DFT results

* GaAlIn2Te4 [C2]: PBEsol (remark: without LO-TO splitting) highest Γ-point phonon frequency 305 cm^-1
* Al6N5P [P31m], (0001) plane strained biaxially by +2.4%, remaining dimensions unchanged: r2SCAN calculated min. direct gap 3.592 eV
* CoCuEuP2 [I-4m2]: LDA+U total magnetic moment per atom 1.38 μB/atom
* ScAcSeO6 [P312]: r2SCAN+D3(BJ) (remark: without LO-TO splitting) highest Γ-point phonon frequency 698 cm^-1
* PtNiNb [C2/c]: PBEsol longitudinal wave velocity of the polycrystalline aggregate 5.204 km/s, vt (polycrystal) 2.595 km/s, elastic-constant Debye temperature TD 358.2 K
* NbRuZn [P63/mmc]: PBEsol (remark: doubtful: the cell is unstable against strain in DFT) C11 224.4 GPa, C12 304.1 GPa, C13 99.56 GPa, C33 441.4 GPa, C44 -15.58 GPa
* AsNO [Cc], keeping the PNO lattice: HSE06 calculated min. direct gap 5.061 eV
* RbAu5 [P6/mmm]: rev-vdW-DF2 density of states N(E) averaged over approximately EF ± 0.2 eV 0.225 states/eV per atom
* WMoNb2V2P6 [R3]: optB86b-vdW formation energy -0.80 eV atom⁻¹
* Li4K4SeSTe2 [I4mm]: PBEsol vt (polycrystal) 2.235 km/s, elastic-constant Debye temperature TD 250.0 K
* Zn3MgSi2O8 [Cm]: HSE06 (remark: doubtful: the cell and its end members may not have kept one structure) energy of mixing ΔE_mix (reference states: Mg2SiO4 and Zn2SiO4, both in space group Cmc21) 1.083 meV atom⁻¹
* Ir2NbTi3 [Cmmm]: BLYP calculated energy gap 0.00 eV
* CaRhCoP2 [I-4m2], +3% shear strain between [110] and [001]: PBEsol calculated energy gap 0.00 eV
* SnAg5 [P-62m]: HSE06 density of states N(E) averaged over approximately EF ± 0.2 eV 0.278 states/eV per atom
* InCu3Pd2 [P-62m]: PET-MAD-S 1.6 (machine-learned potential) C44 37.10 GPa, νH 0.321, longitudinal wave velocity of the polycrystalline aggregate 3.902 km/s, vt (polycrystal) 2.005 km/s, elastic-constant Debye temperature TD 274.8 K
* RhZnScO4 [Imma], (100) plane strained biaxially by +1.5%, remaining dimensions unchanged: GW (G0W0 from PBE) calculated min. direct gap 1.743 eV